formula	case	functional	remark	result
reaction [LaF(H2O)8]²⁺ ⇌ [LaF(OH)(H2O)6]⁺ + H2O + H⁺ in aqueous solution	-	PBE0-D3(BJ)/SMD//B3LYP-D4 with no outer waters and a literature proton hydration energy	the same calculation in ωB97M-V/SMD missed its lab check; the method's mean absolute error on like measurements is 4.1 log units	pKa (25 °C) 14.1
deprotonation of aqueous [In(NH3)(H2O)5]³⁺ to give [In(NH3)(OH)(H2O)4]²⁺ and H⁺	-	PBE0-D3(BJ)/SMD//B3LYP-D4 with no outer waters and a literature proton hydration energy	the same calculation in ωB97M-V/SMD missed its lab check; the method's mean absolute error on like measurements is 4.1 log units	pKa (25 °C) 1.6
MnCl2(H2O)4(aq) = MnCl2(OH)(H2O)⁻ + 2 H2O + H⁺	-	r2SCAN-D4/SMD//B3LYP-D4 with no outer waters and a literature proton hydration energy	the same calculation in ωB97M-V/SMD missed its lab check; the method's mean absolute error on like measurements is 4.0 log units	pKa (25 °C) 10.0
deprotonation of aqueous [Ru(C2H8N2)(H2O)4]³⁺ to give [Ru(C2H8N2)(OH)(H2O)3]²⁺ and H⁺	ligand, in any protonation state: ethylenediamine	PBE0-D3(BJ)/SMD//B3LYP-D4 with 12 explicit outer waters	the same calculation in ωB97M-V/SMD missed its lab check; the method's mean absolute error on like measurements is 2.2 log units	pKa (25 °C) -0.5
reaction [NiCl(H2O)5]⁺(aq) ⇌ [NiCl(OH)(H2O)4](aq) + H⁺(aq)	-	LC-ωPBE-D3(BJ)/SMD//B3LYP-D4 with no outer waters and a literature proton hydration energy	the same calculation in ωB97M-V/SMD missed its lab check; the method's mean absolute error on like measurements is 4.1 log units	pKa (25 °C) 13.9
acid dissociation [Zn(NO3)(H2O)5]⁺(aq) ⇌ [Zn(NO3)(OH)(H2O)3](aq) + H2O + H⁺(aq)	ligand, in any protonation state: nitrate	PBE0-D3(BJ)/SMD//B3LYP-D4 with no outer waters and a literature proton hydration energy	the same calculation in ωB97M-V/SMD missed its lab check; the method's mean absolute error on like measurements is 4.1 log units	pKa (25 °C) 9.4
the aqueous equilibrium [Pd(NH3)(H2O)3]²⁺ ⇌ [Pd(NH3)(OH)(H2O)2]⁺ + H⁺	-	LC-ωPBE-D3(BJ)/SMD//B3LYP-D4 with no outer waters and a literature proton hydration energy	the same calculation in ωB97M-V/SMD missed its lab check; the method's mean absolute error on like measurements is 4.1 log units	pKa (25 °C) 2.6
conversion of aqueous [In(C2HO4)(H2O)6]²⁺ to [In(C2O4)(H2O)4]⁺ and H⁺ accompanied by loss of 2 H2O molecules	ligand, in any protonation state: oxalate	PBE0-D3(BJ)/SMD//B3LYP-D4 with no outer waters and a literature proton hydration energy	the same calculation in ωB97M-V/SMD missed its lab check; the method's mean absolute error on like measurements is 4.1 log units	pKa (25 °C) -8.4
loss of H⁺ from the neutral complex [Ti(C2H4NO2)(OH)3(H2O)] to give [TiO(C2H4NO2)(OH)2(H2O)]⁻ in water	ligand, in any protonation state: glycinate	ωB97M-V/SMD//B3LYP-D4 with 12 explicit outer waters	this method missed its lab check; the method's mean absolute error on like measurements is 1.6 log units	pKa (25 °C) 7.6; standard free energy of reaction (ΔG°_r, 25 °C) 43.5 kJ mol⁻¹
aqueous equilibrium [Ce(NH3)(H2O)8]⁴⁺ ⇌ [Ce(NH3)(OH)(H2O)7]³⁺ + H⁺	-	r2SCAN-D4/SMD//B3LYP-D4 with no outer waters and a literature proton hydration energy	the same calculation in ωB97M-V/SMD missed its lab check; the method's mean absolute error on like measurements is 4.0 log units	pKa (25 °C) -7.8
loss of H⁺ from the neutral complex [TiO(HPO4)(H2O)4] to give [Ti(HPO4)(OH)3(H2O)2]⁻ in water	ligand, in any protonation state: phosphate	ωB97M-V/SMD//B3LYP-D4 with no outer waters and a literature proton hydration energy	this method missed its lab check; the method's mean absolute error on like measurements is 4.1 log units	pKa (25 °C) -1.2; standard free energy of reaction (ΔG°_r, 25 °C) -7.0 kJ mol⁻¹
the aqueous equilibrium [PtCl2(H2O)2] ⇌ [PtCl2(OH)(H2O)]⁻ + H⁺	-	ωB97M-V/SMD//B3LYP-D4 with 12 explicit outer waters plus a DLPNO-CCSD(T) correction found without them	the same calculation in ωB97M-V/SMD missed its lab check; the method's mean absolute error on like measurements is 1.9 log units	pKa (25 °C) 5.3
loss of H⁺ from [Al(C2H3O2)(H2O)5]²⁺ to form [Al(C2H3O2)(OH)(H2O)4]⁺ in aqueous solution	ligand, in any protonation state: acetate	PBE0-D3(BJ)/SMD//B3LYP-D4 with no outer waters and a literature proton hydration energy	the same calculation in ωB97M-V/SMD missed its lab check; the method's mean absolute error on like measurements is 4.1 log units	pKa (25 °C) 2.7
loss of H⁺ from the neutral complex [TiF2(OH)2(H2O)2] to give [TiF2(OH)3(H2O)]⁻ in water	-	r2SCAN-D4/SMD//B3LYP-D4 with no outer waters and a literature proton hydration energy	the same calculation in ωB97M-V/SMD missed its lab check; the method's mean absolute error on like measurements is 4.0 log units	pKa (25 °C) 7.8
acid ionization of [Ge(H2PO4)(OH)3(H2O)] to [Ge(HPO4)(OH)3]⁻ and H⁺ with loss of H2O in aqueous solution	ligand, in any protonation state: phosphate	PBE0-D3(BJ)/SMD//B3LYP-D4 with 12 explicit outer waters	the same calculation in ωB97M-V/SMD missed its lab check; the method's mean absolute error on like measurements is 2.2 log units	pKa (25 °C) 1.8
aqueous deprotonation step [MnF3(H2O)3]⁻ → [MnF3(OH)(H2O)2]²⁻ + H⁺	-	ωB97M-V/SMD//B3LYP-D4 with 12 explicit outer waters	this method missed its lab check; the method's mean absolute error on like measurements is 1.6 log units	pKa (25 °C) 11.4; standard free energy of reaction (ΔG°_r, 25 °C) 64.9 kJ mol⁻¹
the aqueous equilibrium [FeCl3(H2O)3]⁻ ⇌ [FeCl3(OH)]²⁻ + 2 H2O + H⁺	-	PBE0-D3(BJ)/SMD//B3LYP-D4 with 12 explicit outer waters	the same calculation in ωB97M-V/SMD missed its lab check; the method's mean absolute error on like measurements is 2.2 log units	pKa (25 °C) 8.0
loss of H⁺ from the neutral complex [Zr(O2)(OH)2(H2O)2] to give [Zr(O2)(OH)3(H2O)]⁻ in water	ligand, in any protonation state: peroxide	PBE0-D3(BJ)/SMD//B3LYP-D4 with no outer waters and a literature proton hydration energy	the same calculation in ωB97M-V/SMD missed its lab check; the method's mean absolute error on like measurements is 4.1 log units	pKa (25 °C) 8.8
aqueous equilibrium C6H11N3O2²⁺ ⇌ C6H10N3O2⁺ + H⁺	ligand, in any protonation state: L-histidinate	ωB97M-V/C-PCM//B3LYP-D4 with no outer waters and a literature proton hydration energy	the same calculation in ωB97M-V/SMD missed its lab check	pKa (25 °C) -3.1
WO2(OH)2(H2O)2(aq) = WO3(OH)⁻ + 2 H2O + H⁺	-	PBE0-D3(BJ)/SMD//B3LYP-D4 with 12 explicit outer waters	the same calculation in ωB97M-V/SMD missed its lab check; the method's mean absolute error on like measurements is 2.2 log units	pKa (25 °C) 0.0
loss of H⁺ from the neutral complex [Ge(HO2)(OH)3(H2O)] to give [Ge(HO2)(OH)4]⁻ in water	ligand, in any protonation state: peroxide	ωB97M-V/SMD//B3LYP-D4 with 12 explicit outer waters plus a DLPNO-CCSD(T) correction found without them	the same calculation in ωB97M-V/SMD missed its lab check; the method's mean absolute error on like measurements is 1.9 log units	pKa (25 °C) 5.9
loss of H⁺ from the neutral complex [Zr(C2H3O2)(OH)3(H2O)2] to give [Zr(C2H3O2)(OH)4(H2O)]⁻ in water	ligand, in any protonation state: acetate	ωB97M-V/C-PCM//B3LYP-D4 with no outer waters and a literature proton hydration energy	the same calculation in ωB97M-V/SMD missed its lab check	pKa (25 °C) 5.7
reaction [Zn(C3H4N2)(H2O)5]²⁺ ⇌ [Zn(C3H4N2)(OH)(H2O)3]⁺ + H2O + H⁺ in aqueous solution	ligand, in any protonation state: pyrazole	r2SCAN-D4/SMD//B3LYP-D4 with 12 explicit outer waters	the same calculation in ωB97M-V/SMD missed its lab check; the method's mean absolute error on like measurements is 2.6 log units	pKa (25 °C) 5.6
aqueous equilibrium [MoO2(HPO4)(OH)(H2O)2]⁻ ⇌ [MoO2(PO4)(OH)(H2O)]²⁻ + H2O + H⁺	ligand, in any protonation state: phosphate	ωB97M-V/C-PCM//B3LYP-D4 with no outer waters and a literature proton hydration energy	the same calculation in ωB97M-V/SMD missed its lab check	pKa (25 °C) 5.4
acid ionization of [ReO3(OH)(H2O)] to [ReO4]⁻ and H⁺ with loss of H2O in aqueous solution	-	DLPNO-CCSD(T)/CBS//B3LYP-D4 plus ωB97M-V/SMD solvation with no outer waters and a literature proton hydration energy	the same calculation in ωB97M-V/SMD missed its lab check; the method's mean absolute error on like measurements is 4.4 log units	pKa (25 °C) -9.3
aqueous equilibrium [FeCl3(H2O)2]⁻ ⇌ [FeCl3(OH)]²⁻ + H2O + H⁺	-	ωB97M-V/SMD//B3LYP-D4 with no outer waters and a literature proton hydration energy	this method missed its lab check; the method's mean absolute error on like measurements is 4.1 log units	pKa (25 °C) 9.8; standard free energy of reaction (ΔG°_r, 25 °C) 56.1 kJ mol⁻¹
the aqueous equilibrium [WO3(OH)]⁻ ⇌ [WO4]²⁻ + H⁺	-	ωB97M-V/SMD//B3LYP-D4 with 12 explicit outer waters plus a DLPNO-CCSD(T) correction found without them	the same calculation in ωB97M-V/SMD missed its lab check; the method's mean absolute error on like measurements is 1.9 log units	pKa (25 °C) 5.0
equilibrium C2HO4⁻(aq) ⇌ C2O4²⁻(aq) + H⁺(aq)	ligand, in any protonation state: oxalate	LC-ωPBE-D3(BJ)/SMD//B3LYP-D4 with no outer waters and a literature proton hydration energy	the same calculation in ωB97M-V/SMD missed its lab check; the method's mean absolute error on like measurements is 3.8 log units	pKa (25 °C) 10.1
loss of H⁺ from the neutral complex [SnF2(OH)2(H2O)2] to give [SnF2(OH)3(H2O)]⁻ in water	-	ωB97M-V/SMD//B3LYP-D4 with 12 explicit outer waters	this method missed its lab check; the method's mean absolute error on like measurements is 1.6 log units	pKa (25 °C) 4.8; standard free energy of reaction (ΔG°_r, 25 °C) 27.4 kJ mol⁻¹
Zn(C6H4O2)(H2O)4(aq) = Zn(C6H4O2)(OH)(H2O)⁻ + 2 H2O + H⁺	ligand, in any protonation state: catecholate	DLPNO-CCSD(T)/CBS//B3LYP-D4 plus ωB97M-V/SMD solvation with no outer waters and a literature proton hydration energy	the same calculation in ωB97M-V/SMD missed its lab check; the method's mean absolute error on like measurements is 4.4 log units	pKa (25 °C) 5.8
the aqueous equilibrium [Ga(H2O)6]³⁺ ⇌ [Ga(OH)(H2O)5]²⁺ + H⁺	-	PBE0-D3(BJ)/SMD//B3LYP-D4 with no outer waters and a literature proton hydration energy	the same calculation in ωB97M-V/SMD missed its lab check; the method's mean absolute error on like measurements is 4.1 log units	pKa (25 °C) -2.1
the aqueous equilibrium [Ru(C3H4N2)(H2O)5]²⁺ ⇌ [Ru(C3H4N2)(OH)(H2O)4]⁺ + H⁺	ligand, in any protonation state: pyrazole	r2SCAN-D4/SMD//B3LYP-D4 with no outer waters and a literature proton hydration energy	the same calculation in ωB97M-V/SMD missed its lab check; the method's mean absolute error on like measurements is 4.0 log units	pKa (25 °C) 8.6